First-principles data

Ti4Ta2Ge5 [Ibam]
functional: r2SCAN
nearest neighbours (Ti–Ge): 2.48 Å
nearest neighbours (Ta–Ge): 2.63 Å
nearest neighbours (Ge–Ge): 2.65 Å

La8ScIn2 [Immm, orthorhombic]
functional: r2SCAN
nearest neighbours (La–La): 3.09 Å
nearest neighbours (La–In): 3.37 Å
nearest neighbours (La–Sc): 3.51 Å

Ti8NiAg3 [P4/mmm, tetragonal]
functional: r2SCAN
nearest neighbours (Ti–Ni): 2.60 Å
nearest neighbours (Ti–Ti): 2.79 Å
nearest neighbours (Ti–Ag): 2.90 Å

BaMg2NiIn [P4/mmm, tetragonal]
functional: r2SCAN
nearest neighbours (Ni–In): 2.50 Å
nearest neighbours (Mg–Ni): 2.53 Å
nearest neighbours (Ba–Mg): 3.56 Å